First-principles data

Q: What does HSE06 give for an Ir$_{i}$ center in m-hafnium dioxide (spin magnetic moments of 0 and 1 μB in charge states +1 and 0, respectively) (remark: one charge is never the lowest (negative U); the host also self-traps holes; such values missed their lab check)?
A: The free-to-bound emission linewidth at 0 K (hole capture in charge state 0) is 0.52 eV.

Task: estimate the HISS result for a nearest-neighbor V$_{Si}$–O$_{C}$ pair in 4H-carborundum (No. 186) (C_h–Si_k site pair, total magnetization 1 μ_B (q = -1) and 0 μ_B (q = -2)) (remark: such values missed their lab check).
Answer: free-to-bound emission linewidth at 0 K (hole capture in charge state -2) 0.44 eV

Task: estimate the HSE06 result for a Si$_{i}$ center in β-trisilicon tetranitride (total magnetization (μB): 1 for q = +3, 0 for q = +2, metastable minimum for q = +2) (remark: such values missed their lab check).
Answer: emission linewidth at 0 K for electron capture by the +3 charge state 0.67 eV

Q: What does DD-r²SCAN give for Tc on Ga's site in beta-Ga2O3 (on the Ga site with 6 O neighbours at a mean 2.00 Å, net spin 1 μB at charge +3 and 2 μB at charge +2, in a metastable form at charge +3) (remark: such values missed their lab check)?
A: The emission linewidth at 0 K for electron capture by the +3 charge state is 0.52 eV.

Task: estimate the HISS result for a Pd$_{Si}$ center in low quartz (silicon(IV) oxide) (total magnetization (μB): 2 for q = 0, 1 for q = -1, metastable minimum for q = 0) (remark: a lower state was found; such values missed their lab check).
Answer: emission linewidth at 0 K for electron capture by the 0 charge state 0.56 eV and free-to-bound emission linewidth at 0 K (hole capture in charge state -1) 0.55 eV

Task: estimate the HISS result for interstitial Ir in wurtzite GaN (P63mc) (net spin 1 μB at charge 0 and 0 μB at charge -1) (remark: such values missed their lab check).
Answer: free-to-bound emission linewidth at 0 K (hole capture in charge state -1) 0.39 eV

Q: What does DD-r²SCAN give for a nearest-neighbor C$_{Si}$–Au$_{Si}$ pair in c-elemental silicon (spin magnetic moments of 1 and 2 μB in charge states 0 and -1, respectively) (remark: the spin is unsure; such values missed their lab check)?
A: The emission linewidth at 0 K for electron capture by the 0 charge state is 0.11 eV and the free-to-bound emission linewidth at 0 K (hole capture in charge state -1) is 0.10 eV.

Q: What does DD-r²SCAN give for P on O's site in α-Al2O3 (R-3c) (net spin 0 μB at charge +7 and 1 μB at charge +6) (remark: it has rearranged away from the named sites; one charge is never the lowest (negative U); the same atoms are lower as another defect; an unsure charge correction; such values missed their lab check)?
A: The emission linewidth at 0 K for electron capture by the +7 charge state is 0.73 eV and the free-to-bound emission linewidth at 0 K (hole capture in charge state +6) is 0.81 eV.

Task: estimate the HSE06 result for a Zn$_{La}$ center in hexagonal lanthanum(III) oxide (spin magnetic moments of 1 and 0 μB in charge states -2 and -3, respectively) (remark: one charge is never the lowest (negative U); the host also self-traps holes; such values missed their lab check).
Answer: free-to-bound emission linewidth at 0 K (hole capture in charge state -3) 0.46 eV

Q: What does HSE06 give for a Mn$_{i}$ center in diamond-cubic germanium (spin magnetic moments of 5 and 4 μB in charge states +2 and +1, respectively) (remark: such values missed their lab check)?
A: The emission linewidth at 0 K for electron capture by the +2 charge state is 0.08 eV and the free-to-bound emission linewidth at 0 K (hole capture in charge state +1) is 0.08 eV.

Q: What does HSE06 give for a Hg$_{Al}$ center in wurtzite aluminium nitride (No. 186) (spin magnetic moments of 1 and 0 μB in charge states 0 and -1, respectively) (remark: such values missed their lab check)?
A: The emission linewidth at 0 K for electron capture by the 0 charge state is 0.43 eV and the free-to-bound emission linewidth at 0 K (hole capture in charge state -1) is 0.41 eV.